DFT results

At the PBEsol level, the point defect Ba_{Sr} in orthorhombic SrCa2ZnN in No. 47 (1 in 6) shows a substitution energy of 0.34 eV.
At the PBEsol level, the point defect Co_{Cu} in tetragonal Cu2NiAsS4 in No. 121 (1 in 8) shows a substitution energy of -0.09 eV.
At the r2SCAN level, the point defect Al_{Sn} in hexagonal Pt2SnSi2 in No. 194 (1 in 8) shows a substitution energy of -0.77 eV.
At the HSE06 level, Co substituting for In in PtIn2 in Fm-3m (1 in 16) shows a substitution energy of 1.01 eV.
According to r2SCAN, the point defect C_{B} in tetragonal Cr2NiB2 in No. 127 (1 in 16) has a substitution energy of 1.39 eV.
At the LDA level, the point defect As_{S} in tetragonal K2Na2SSe in No. 99 (1 in 4) (remark: doubtful: it includes the strain energy of another functional's geometry) shows a substitution energy of 3.45 eV.
At the SevenNet-l3i5 (machine-learned potential) level, the point defect Cl_{N} in tetragonal CaRhN in No. 123 (1 in 8) (remark: doubtful) shows a substitution energy of 0.08 eV.
At the HSE06 level, the point defect Sb_{Ge} in orthorhombic MgAg2GeS4 in No. 31 (1 in 4) shows a substitution energy of 1.68 eV.
At the r2SCAN level, the point defect Mg_{Be} in tetragonal BeCdSe2 in No. 122 (1 in 8) shows a substitution energy of -0.92 eV.
At the PBEsol level, the point defect Li_{Zr} in scheelite ZrGeO4 (1 in 8) shows a substitution energy of 11.87 eV.
According to MACE-MPA-0 (machine-learned potential), Cd substituting for Si in orthorhombic PtSi in Pnma (1 in 16) has a substitution energy of 0.88 eV.
According to r2SCAN+SOC, the point defect As_{Se} (site 2 of 3) in monoclinic NiV2Se6 in No. 12 (1 in 18) (remark: doubtful: it includes the strain energy of another functional's geometry) has a substitution energy of 1.15 eV.
According to PET-MAD-S 1.6+D3(BJ) (machine-learned potential), the point defect Cl_{S} (site 2 of 2) in trigonal Hf3TiS4Se4 in No. 164 (1 in 12) has a substitution energy of -0.28 eV.
According to HSE06, the point defect Pb_{Zr} in hexagonal Zr3O in No. 182 (1 in 18) has a substitution energy of 1.06 eV.
According to PBEsol, the point defect Co_{Ni} in cubic NiSeS in No. 198 (1 in 8) has a substitution energy of -0.36 eV.
According to r2SCAN+rVV10, the point defect Ga_{In} (next to 4 P) in tetragonal In4AlP3Sb2 in No. 119 (1 in 12) has a substitution energy of -0.05 eV.